First-principles data

Crystal & Space group & Case & Theory & Remark & Result \\
\hline
wurtzite ZnO & P63mc & vacancy of O next to a vacancy of Zn, charge +2, spin 1, about Cs symmetry, nucleus: O with 3 Zn at 2.00 to 2.01 Å, with the most spin, mean of 2 alike & r2SCAN on HSE06 geometries & in a test radical the isotropic part was over 25% off the all-electron value & isotropic ¹⁷O hyperfine coupling a -34.6 MHz; axial ¹⁷O hyperfine coupling b (A∥ = a + 2b) -41.4 MHz \\
Ge on In's site beside a vacancy of Se in free-standing monolayer InSe & - & - & r2SCAN+rVV10 & a lower bound, as the guest's own compounds aren't counted; not checked against measurements & formation energy when neutral (In-rich, with Ge from diamond-structure Ge) 2.35 eV; formation energy when neutral (Se-rich, with Ge from diamond-structure Ge) 2.35 eV \\
CH$_{4}$ on a clean silicon (100) surface, p(2×2) reconstruction with asymmetric (buckled) dimers & - & coverage 0.85 per nm², intact & ωB97M-V//r2SCAN+rVV10 & the same calculation in r2SCAN+rVV10 missed its lab check & adsorption energy (negative if bound) -0.24 eV \\
bixbyite indium oxide & Ia$\bar{3}$, cubic & interstitial O (O$_\text{i}$), net spin 0 μB at charge +2 and 1 μB at charge +1, in a metastable form at charge +2 & r²SCAN & one charge would lose its carrier to a band; this method missed its lab check & transition level above valence band (+2/+1) -0.30 eV; transition level below conduction band (+2/+1) 1.97 eV \\
amorphous InGaZnO4 of low density (5.24 g/cm³) & - & Ga atom (bonded to 4 O; 3.28 Å from the defect) at interstitial H (charge -1; as H on metal; nearest metals In at 1.8 Å, Zn at 2.7 Å, Zn at 2.7 Å, Ga at 2.9 Å and Ga at 3.3 Å) & r²SCAN & such values missed their lab check; a learned potential made the glass; usually not the lowest form at this charge & quadrupole coupling C_Q of ⁷¹Ga 22.6 MHz; field-gradient asymmetry η 0.78 \\
pristine (0001) facet of α-phase Al$_{2}$O$_{3}$ & - & C atom (in CH3; bonded to 3 H, and to Al of the surface) of reacted SiMe3F (split into C2H6FSi (on Al and O) and CH3 (on Al)), coverage 0.73 per nm² & PBEsol ΔSCF on r2SCAN+rVV10 geometries & not checked against measurements; other products may be lower & core-level C 1s binding-energy shift (relative to C bonded to 3 H and Si in gaseous SiMe3F) -1.84 eV \\
uncovered monoclinic HfO$_{2}$ ($\bar{1}$11) & - & etch step SF6(g) → 3 F (each on 1 Hf) + SF3 (near the surface, with no covalent bond to it), where the SF3 is held as a cation (SF6 breaking its S-F bond), 1.31 nm² cell & r2SCAN+rVV10 & the path was followed in a higher electronic state & zero-point correction to the reaction energy (from the separated reactants to the product) -0.14 eV \\
amorphous SiO$_{2}$ with 4.1 OH/nm² & - & reaction O-H* + Si(NCO)4 → O-Si(NCO)3* + HNCO, 1.45 nm² cell, gas at 10 Pa & transition-state theory on r2SCAN+rVV10 & not checked against measurements; one patch of a glass that a learned potential made; the slab has a lower form & Arrhenius activation energy of desorption of the gaseous product (250 °C) 0.49 eV; log10 of the prefactor of desorption of the gaseous product in s⁻¹ (250 °C) 16.8; log10 of the rate constant of desorption of the gaseous product in s⁻¹ (250 °C) 12.1 \\